Simulation summary

[LAK] InAl5SbAs5 (space group P3m1), at 4 GPa: median energy of optical excitations = 4.885 eV
[DFT-r2SCAN] Ta2O5 (space group Pnma): median energy of optical excitations = 7.816 eV